Calculated properties

According to PBEsol, ordered ZnS0.5Se0.25Te0.25 in P-4m2 has a compression modulus of 66 GPa.

According to r²SCAN, Cd2MgSc6Zn3 in Cmmm has a calculated bandgap of 0.00 eV.

According to SCAN, AlSnZr4 in I422 has a D(E) averaged from about 0.2 eV below to about 0.2 eV above EF of 0.726 states/eV per atom.

At the MACE-MPA-0 (machine-learned potential) level, ordered CuScS0.5Te1.5 in C2 shows a compression modulus of 46 GPa.